crystal; symmetry; system; theory; remark; hole effective mass m_h* harmonically averaged over directions [mₑ]
C6H6N2O2; Pna21; -; rVV10; -; 4.692
2H-stannic sulfide; P-3m1; -; GLLB-SC; -; 0.626
face-centered cubic argon; -; external pressure of 4 GPa; LDA; doubtful; 1.308
AgGaS2; P3m1; -3% uniaxial strain along [11-20]; GLLB-SC; -; 0.700